Calculated properties

When gaseous FeBr(CO)4 (name: bromotetracarbonyliron) is calculated with G0W0@ωB97X-D3(BJ)//ωB97X-D3(BJ) (remark: not checked against measurements), the ionisation energy of occupied level 1, counted from the highest, degenerate levels grouped is 8.4 eV, the ionisation energy of occupied level 2, counted from the highest, degenerate levels grouped is 8.9 eV, the ionisation energy of occupied level 3, counted from the highest, degenerate levels grouped is 9.0 eV, the ionisation energy of occupied level 4, counted from the highest, degenerate levels grouped is 9.3 eV, the ionisation energy of occupied level 5, counted from the highest, degenerate levels grouped is 9.3 eV and the ionisation energy of occupied level 6, counted from the highest, degenerate levels grouped is 9.3 eV.
When antipolar orthorhombic (Pbca) HfO2 with La on 6.25% of the cation sites and compensating vacancies on 1.56% of the O sites (clamped to the polar phase's (001) plane at +2% biaxial strain, in its own lowest orientation, one quasi-random Hf30La2O63 cell) is calculated with HSE06 on r²SCAN+rVV10 geometries (remark: not checked against measurements), the film energy relative to the polar orthorhombic phase (Pca2_1) film is -7.8 meV per formula unit.
When rock salt AlN with Sr on 8.33% of the cation sites and Zr on 8.33% of the cation sites (stress-free, one quasi-random Al40Sr4Zr4N48 cell) is calculated with r2SCAN meta-GGA (remark: not checked against measurements), the a-axis lattice constant is 4.260 angstrom.
When the gas-phase dissociative ionization e⁻ + SnCl2(OMe2) → SnCl2 + Me2O⁺ + 2 e⁻ is calculated with CCSD(T)//ωB97X-D3(BJ) (remark: not checked against measurements), the thermodynamic threshold energy at 0 K is 10.70 eV.
We ran rev-vdW-DF2 on Mg_5 on single-layer MoSe2 (most stable cluster geometry obtained, surface reaction not included) (remark: the same calculation in r2SCAN+rVV10 missed its lab check) and found that its Eb = [n E_adatom/slab − E_cluster/slab − (n − 1) E_slab]/n is 0.31 eV, its energy per atom relative to the bulk metal is 0.70 eV, its binding energy per atom relative to free atoms (positive = bound) is 0.67 eV and its binding energy relative to separate adsorbed clusters of 3 and 2 atoms (positive if bound) is 0.57 eV.
We ran r²SCAN+rVV10 on rock salt Al0.75Sc0.25N with compensating vacancies on 2.08% of the cation sites and compensating vacancies on 2.08% of the N sites (stress-free, one quasi-random Al35Sc12N47 cell) (remark: the same calculation in HSE06 missed its lab check) and found that its theoretical VBM–CBM gap (counting any defect levels) is 1.66 eV.
When the reaction AlH3(N(CH3)3)* → AlH2(N(CH3)3)* + H* on Rh(111) precovered with 2.5 Me-amd per nm² (1.57 nm² cell, Me-amd: N,N'-dimethylacetamidinate) is calculated with RPBE//rev-vdW-DF2 (remark: the clean surface's cell may differ in width), the change in apparent activation energy relative to the clean surface, both measured from the gas phase is 1.89 eV.
When the reaction IrO(Cp)* → IrO* + (Cp)* on Ir(100) is calculated with r²SCAN+rVV10//rev-vdW-DF2 (remark: the same calculation in rev-vdW-DF2 missed its lab check; an adsorbate's ring lies on the surface, and has nearly left its metal), the intrinsic activation energy of the surface step, from the adsorbed reactant is 0.19 eV.